Calculations on Pt2ZnAg (P4/mmm, No. 123) with DFT (PBEsol) yield a lowest zone-centre optic mode frequency (negative when imaginary) of 95.64 cm^-1.
Calculations on CoCu (R-3m, No. 166) with EAM (force field) yield a lowest zone-centre optic mode frequency (negative when imaginary) of 121.7 cm^-1.
Calculations on Sc2H3P3O9 (P6_3/m, No. 176) ((0001) plane strained biaxially by +3.6%) with SevenNet-0 (machine-learned potential) yield a lowest zone-centre optic mode frequency (negative when imaginary) of 73.34 cm^-1.
With DFT (PBEsol), we obtain for diamond (C) ((001) plane strained biaxially by +1.5%) a lowest zone-centre optic mode frequency (negative when imaginary) of 1267 cm^-1, an average electronic part of the relative permittivity of 5.913, a direction-averaged n(0) of 2.432 and a double refraction (n_e − n_o) of -0.043. In experiments on unstrained C (diamond, Fd-3m), the electronic permittivity is 5.7 (square of refractive index) and the refractive index is 2.42 (at 514.5 nm). In experiments on unstrained C (graphite, P63/mmc), the size of the birefringence is 0.5 (single crystal).
Calculations on AlB2N2P (Cm, No. 8) with DFT-LDA yield a lowest zone-centre optic mode frequency (negative when imaginary) of -36.04 cm^-1.
With MACE-MPA-0 (machine-learned potential), we obtain for LiHg2Si2 (P4/mbm, No. 127) a lowest zone-centre optic mode frequency (negative when imaginary) of -70.69 cm^-1.
Calculations on ordered GeZr0.5Ti0.5O3 (I4mm, No. 107) with DFT-LDA yield a lowest zone-centre optic mode frequency (negative when imaginary) of -192.4 cm^-1, an average electronic part of the relative permittivity of 6.321, a direction-averaged n(0) of 2.514 and a double refraction (n_e − n_o) of -0.054.
With SevenNet-l3i5+D3(BJ) (machine-learned potential), we obtain for ordered Hf0.5Zr0.5O2 (Cmmm, No. 65) (under +6.75% shear between [100] and [010]) a lowest zone-centre optic mode frequency (negative when imaginary) of 109.4 cm^-1.
With DFT (PBEsol), we obtain for In3GaN3As (P3m1, No. 156) (under +1.5% shear between [0001] and [11-20]) a lowest zone-centre optic mode frequency (negative when imaginary) of 23.53 cm^-1.
Calculations on GeSi5 (P2/m) (at 1 GPa) with Tersoff (force field) yield a lowest zone-centre optic mode frequency (negative when imaginary) of 118.4 cm^-1.
Calculations on GdGaO3 (R3c, No. 161) with SevenNet-l3i5 (machine-learned potential) yield a lowest zone-centre optic mode frequency (negative when imaginary) of 110.3 cm^-1.
With DFT (PBEsol), we obtain for ordered Ge0.25Si0.75 (R3m, No. 160) ((0001) plane strained biaxially by -1.5%) a lowest zone-centre optic mode frequency (negative when imaginary) of 89.38 cm^-1.
With ADP (force field), we obtain for hcp Cu ((11-20) plane strained biaxially by +1.2%) a lowest zone-centre optic mode frequency (negative when imaginary) of 102.6 cm^-1.
With MACE-MPA-0+D3(BJ) (machine-learned potential), we obtain for SrMgFeH6 (F-43m, No. 216) a lowest zone-centre optic mode frequency (negative when imaginary) of 161.6 cm^-1.
Calculations on SnGeSiO6 (P2) with rigid-ion Morse (force field) yield a lowest zone-centre optic mode frequency (negative when imaginary) of -38.49 cm^-1.
With DFT-LDA, we obtain for CuAlTe2 (P3m1, No. 156) ((0001) plane strained biaxially by +1%) a lowest zone-centre optic mode frequency (negative when imaginary) of 30.68 cm^-1.